First-principles data

1. amorphous ZrO2 on an amorphous SiO2 substrate, Zr atom (bonded to 6 O at 1.97 to 2.82 Å; 5.2 Å into the amorphous ZrO2 from the interface) in a stack: HSE06 (remark: one small model of the interface) q_IAO(Zr) in the ground state 1.54 e
2. amorphous ZrO2 on amorphous Al2O3, Zr atom (bonded to 6 O at 1.97 to 2.25 Å; 6.0 Å into the amorphous ZrO2 from the interface) in a stack: HSE06 (remark: one small model of the interface) q_IAO(Zr) in the ground state 1.60 e